DFT results

Al3PdZr2 (R-3m, No. 166), +3% strain applied along the [1-100] axis | EAM (force field) (remark: doubtful: it relaxed to a cell whose proportions differ from the given one's by over 8%) | energy relative to the unstrained cell 4.380 meV/atom | uniaxial stress, positive in tension 2.485 GPa
GaCuMg4 (I422, No. 97), under biaxial strain of +1.5% in the (100) plane | DFT-PBEsol (remark: doubtful) | energy relative to the unstrained cell 0.964 meV/atom
Zn4MgS4Se (R3m, No. 160), under biaxial strain of +2% in the (0001) plane | PET-OMat-S (machine-learned potential) | energy relative to the unstrained cell 6.618 meV/atom | mean in-plane stress, positive in tension 2.388 GPa
Mg3ZnSeTe3 (Cm), +1.5% biaxial strain in the (100) plane, other dimensions held | PET-OMAD-S (machine-learned potential) | energy relative to the unstrained cell 3.751 meV/atom | mean in-plane stress, positive in tension 1.290 GPa